Simulation summary

| Compound | Space group | Case | Method | Remark | Result |
|---|---|---|---|---|---|
| La2Rh2Au | Cmmm | neutral missing lanthanum atom, 25-atom host supercell | hybrid DFT (HSE06) | - | D(E) averaged from about 0.4 eV below to about 0.4 eV above E_F 0.404 states/eV per atom |
| Ni8Sb(0 0 1) | I4/mmm | film 3.6 angstroms in thickness | PBEsol+SOC | - | D(E) averaged from about 0.2 eV below to about 0.2 eV above E_F 1.725 states/eV per atom; maximum local spin moment 0.561 Bohr magnetons; magnitude of the largest atomic orbital magnetic moment 0.054 Bohr magnetons |
| Pd2Au6Al(1 1 0) | C2/m | film 11.6 angstroms in thickness | HSE12s | doubtful: it includes the strain energy of another functional's geometry | γ_surf 1.14 J/m^2 |
| Pt5Al(10-10) | P-62m | film 4.1 angstroms in thickness | PET-OMat-S (machine-learned potential) | - | γ_surf 1.82 J/m^2 |